| Compound | System | Method | Remark | Log10 of the uptake rate on Si3N4 over that on SiO2 (150 °C) | Log10 of the uptake rate on Si3N4 over that on SiO2 (250 °C) | Log10 of the uptake rate on Si3N4 over that on SiO2 (350 °C) |
|---|---|---|---|---|---|---|
| a-Si₃N₄ (4.3 NH₂/nm², 4.3 NH/nm²) vs. a-SiO₂ (4.1 OH/nm²) | initial uptake of (cyclopentadienyl)trimethoxohafnium with no inhibitor, precursor pressure of 10 Pa | transition-state theory on ωB97M-V//r²SCAN+rVV10 (no better than guessing on published processes) | r2SCAN+rVV10 missed its lab check on sticking probabilities; first steps on ideal surfaces, not a film's selectivity; one patch of a glass that a learned potential made; the slab has a lower form; this approach missed its lab check on selectivity | -2.5 | -3.6 | -3.6 |